Computed values

When Ti8Al2CN3O2 (space group #8) is calculated with r²SCAN+rVV10 (remark: doubtful: it includes the strain energy of another functional's geometry), the formation energy is -1.77 eV atom⁻¹.
We ran GGA-PBEsol on Mn3Cu4Ge2 (space group #189) (remark: without LO-TO splitting) and found that its top zone-centre optical mode is 260 cm⁻¹.
We ran PET-MAD-S 1.6 (machine-learned potential) on the (100) surface of MgPb2SSe2 (space group Imm2) (10.2 Å film) and found that its surface energy σ is 0.62 J/m2.
We ran GGA-PBEsol on the (1 0 0) LaPdAuSn2 surface (space group #129) (thickness t = 4.6 Å) and found that its surface energy σ is 0.99 J/m2.